| crystal | symmetry | system | method | remark | result |
|---|---|---|---|---|---|
| O6RuSr2Zr | I4/m | F(O) defect (6-fold site), x_F = 16.7% | LAK | - | density of states within about 0.4 eV of the Fermi energy 0.161 states/eV per atom; spin polarization ratio near the Fermi energy -80.90 %; total spin magnetic moment of the cell 1 μB; maximum atom-resolved spin moment 0.824 μB |
| CGeSi2 | R3m | Al(Si) defect (3-fold site), (0001) biaxial strain ε∥ = +0.5% (ordered-cell indexing), 12.5% Al | r2SCAN meta-GGA | - | density of states within about 0.4 eV of the Fermi energy 0.108 states/eV per atom |
| CGeSi | P3m1 | Si(C)^{×} defect (next to 1 Ge and 3 Si), calculated in a cell of 24 atoms | DFT (PBEsol) | - | density of states within about 0.4 eV of the Fermi energy 0.194 states/eV per atom |
| HfIr3 | Pm-3m | Sc substituting for Hf, 1 in 8 | DFT (PBEsol) | - | density of states within about 0.4 eV of the Fermi energy 0.764 states/eV per atom |
| Hf2ZrTiNb2N6 | C2 | - | DFT (PBE) | - | density of states within about 0.4 eV of the Fermi energy 0.358 states/eV per atom |
| SbNbS4 | P3m1 | Mo substituting for Nb, 1 in 4 | r²SCAN+rVV10 | - | density of states within about 0.4 eV of the Fermi energy 0.436 states/eV per atom |
| Cd2PbO4 | I4/mmm | - | DFT (PBEsol) | - | density of states within about 0.4 eV of the Fermi energy 0.091 states/eV per atom |
| GeSiW | I4mm | Sb(Ge) defect, 1 out of 9 | optB88-vdW | - | density of states within about 0.4 eV of the Fermi energy 0.204 states/eV per atom |
| C4NbTa2Ti | P2/m | Vac(Nb)^{×} defect, calculated in a cell of 32 atoms | rSCAN | - | density of states within about 0.4 eV of the Fermi energy 0.249 states/eV per atom |
| TaMoS2Te2 | P-6m2 | neutral Mo-on-Ta antisite, 24-atom cell | DFT (PBE) | - | density of states within about 0.4 eV of the Fermi energy 0.471 states/eV per atom |
| tungsten digermanide (WGe2) | I4/mmm | B(i)^{×} defect, calculated in a cell of 27 atoms | r²SCAN+rVV10 | - | density of states within about 0.4 eV of the Fermi energy 0.246 states/eV per atom |
| zirconium ditelluride (ZrTe2) | P-3m1 | Ta(Zr) defect, +1.5% equibiaxial strain parallel to (0001), Ta doping level 25% | DFT (PBE) | - | density of states within about 0.4 eV of the Fermi energy 0.429 states/eV per atom |
| S5SeSn2Ta | P3m1 | Br(S) defect (site 4 of 5), 1 out of 20 | PBE+D3(BJ) | - | density of states within about 0.4 eV of the Fermi energy 0.204 states/eV per atom |
| MoReS4 | C2/m | - | DFT-LDA | - | density of states within about 0.4 eV of the Fermi energy 0.392 states/eV per atom |
| ordered CdS0.5Se0.5 | R-3m | Br(Se) defect, x_Br = 25% | r2SCAN meta-GGA | doubtful | density of states within about 0.4 eV of the Fermi energy 0.093 states/eV per atom |
| Co4ScTi | F-43m | Vac(Ti)^{×} defect, calculated in a cell of 24 atoms | DFT (PBEsol) | - | density of states within about 0.4 eV of the Fermi energy 1.318 states/eV per atom; spin polarization ratio near the Fermi energy -35.45 %; total spin magnetic moment of the cell 11.89 μB; maximum atom-resolved spin moment 1.095 μB |
| Ti2TaNbRu4 | P4/mmm | Hf substituting for Ta, 1 in 4 | DFT (PBEsol) | doubtful | density of states within about 0.4 eV of the Fermi energy 0.727 states/eV per atom |
| CuHfZr | C2/m | - | DFT (PBE) | - | density of states within about 0.4 eV of the Fermi energy 0.981 states/eV per atom |
| BaPtSi3 | I4mm | - | r2SCAN meta-GGA | - | density of states within about 0.4 eV of the Fermi energy 0.311 states/eV per atom |
| LiMg2 | P-3m1 | Ag(Mg) defect (next to 12 Mg), 1 out of 16 | r²SCAN+D3(BJ) | - | density of states within about 0.4 eV of the Fermi energy 0.411 states/eV per atom |
| fluorite-type niobium dihydride | Fm-3m | - | r2SCAN meta-GGA | - | density of states within about 0.4 eV of the Fermi energy 0.343 states/eV per atom |
| AlAuGa | R-3m | Ag(Au) defect, 1 out of 8 | DFT (PBEsol) | - | density of states within about 0.4 eV of the Fermi energy 0.281 states/eV per atom |
| HfO8TiV2 | P2 | - | DFT (PBE) | - | density of states within about 0.4 eV of the Fermi energy 0.387 states/eV per atom; spin polarization ratio near the Fermi energy 97.41 %; maximum atom-resolved spin moment 1.076 μB |
| Al2Ni3 | P4/mmm | Pd(Ni) defect (next to 4 Al and 10 Ni), 1 out of 24 | r2SCAN meta-GGA | - | density of states within about 0.4 eV of the Fermi energy 0.593 states/eV per atom; spin polarization ratio near the Fermi energy -18.97 %; maximum atom-resolved spin moment 0.490 μB |